DFT (PBEsol) gives Mn substituting for Co (next to 3 Ga and 6 Zr) in Zr3Co2Ga4 [P-6] (1 in 6) a DOS near E_F (about ±0.4 eV) of 0.477 states/eV per atom.

DFT (PBEsol) predicts that substitutional S on the N site (next to 6 Hf) in ordered Hf0.75Zr0.25N [P-6m2] (1 out of 16) has a DOS near E_F (about ±0.4 eV) of 0.258 states/eV per atom.